With r2SCAN+U shifted to the HSE06 gap, we obtain for Rb₂UBr₄Cl₂ (C2/m) a static refractive index n(0) of 1.76, an ion-clamped dielectric constant of 3.09, an optical constant n at 589 nm of 1.80, a static electronic birefringence of 0.038, a refractive-index anisotropy at 589 nm of 0.047 and an Abbe number of 27.
Calculations on Cs₃NdPm₂S₆ (C2/m) with r2SCAN+rVV10 shifted to the HSE06 gap yield a static refractive index n(0) of 2.18, an ion-clamped dielectric constant of 4.75, an optical constant n at 589 nm of 2.29, a static electronic birefringence of 0.075, a refractive-index anisotropy at 589 nm of 0.096 and an Abbe number of 14.
With r2SCAN+rVV10 shifted to the HSE06 gap, we obtain for LiYNpS₄ (Imma) a static refractive index n(0) of 2.24, an ion-clamped dielectric constant of 5.01, an optical constant n at 589 nm of 2.35, a static electronic birefringence of 0.095, a refractive-index anisotropy at 589 nm of 0.131 and a direct absorption edge (α = 1 μm⁻¹) of 2.92 eV.
Calculations on FrLi₅(BO₃)₂ (C2/c) with r2SCAN shifted to the HSE06 gap yield a static refractive index n(0) of 1.61, an ion-clamped dielectric constant of 2.59, an optical constant n at 589 nm of 1.62, a static electronic birefringence of 0.029, a refractive-index anisotropy at 589 nm of 0.029 and an Abbe number of 60.